We ran r²SCAN on Mo3Ni in Pm-3m and found that its minimum optical phonon frequency ω_min at the Γ point (imaginary modes negative) is 185.7 cm^-1, its electron-phonon coupling constant λ is 0.599 and its electron mean free path at 300 K is 5.474 nm.